Task: estimate the rev-vdW-DF2 result for the reaction Al(CH3CH(CH2)CH3)3* → Al(CH3CH(CH2)CH3)2* + CH3CH(CH2)CH3* on Al-terminated RuAl(100) precovered with 13.6 O per nm² (slab cell with a surface area of 1.61 nm²) (remark: the layer has a lower arrangement that the search missed; the saddle has no imaginary mode on a rigid slab; the surface itself rearranges; the layer rearranges into a lower form than its reference; the search may have missed a lower arrangement of the layer; may include a further rebuilding of the surface).
Answer: Al-C bond length in the transition state (breaking bond) 2.12 Å and q_ads(TS), net Bader charge 0.09 e